First-principles data

O atom migration along the coincidence-matched Rh(111)/TiN(111) heterointerface with N-terminated TiN, periodic interface cell with 16:13 surface cells, 13.9° between the lattices, TiN strain -0.4% × -0.4%
functional: r2SCAN
remark: this method missed its lab check; an idealized interface; metastable, as the host can rebuild around the defect
energy of the interstitial O above the most stable state of O there: 0.65 eV